trigonal AlC3Ta2Zr2 (P3m1), neutral aluminum-on-tantalum antisite defect (Al_Ta) (site 4 of 4), relative to the pure elements, supercell of 48 atoms by PET-OMAD-S (machine-learned potential) -> formation energy 2.32 eV